Calculated properties

According to HSE06, the (001) orthorhombic barium sulfate surface in Pnma (10.7 Å thin film) has a CBM depth below vacuum of 0.97 eV.
At the HISS level, a sheet of As2S2Se shows a CBM depth below vacuum of 3.16 eV.
At the PBEsol level, orthorhombic intermetallic V8Ni7Rh in Imm2 shows a density of states within about 0.4 eV of the Fermi energy of 1.238 states/eV per atom.
At the r2SCAN level, a substitutional chromium impurity at the vanadium site in A15 trivanadium silicide in Pm-3n (8.33% Cr doping) (remark: doubtful: the cells may differ in a second way, such as a distortion that only some of them made, so their differences needn't come from the stated change) shows a density of states within about 0.4 eV of the Fermi energy of 1.103 states/eV per atom.
At the HSE06 level, the (110) surface of Fe2CoPtNi2 in P4mm (5.5 Å film) (remark: doubtful: it includes the strain energy of another functional's geometry) shows a surface energy γ of 1.76 J/m².
At the PBEsol level, a neutral hafnium vacancy defect in orthorhombic hafnium niobium nitride HfNbN2 in Pbcm (32-atom cell, chemical potentials of the pure elements) shows a ΔEf of 3.78 eV.
At the HSE06 level, a neutral yttrium vacancy defect (next to 2 C and 1 N) in rhombohedral Y8C3N in R-3m (24-atom cell, chemical potentials of the pure elements) (remark: doubtful: it includes the strain energy of another functional's geometry) shows a ΔEf of 3.46 eV.
According to LDA, the (001) monoclinic titanium vanadium nitride Ti3V2N4 surface in C2/m (12.4 Å thin film) (remark: doubtful: it includes the strain energy of another functional's geometry) has a surface energy γ of 2.79 J/m².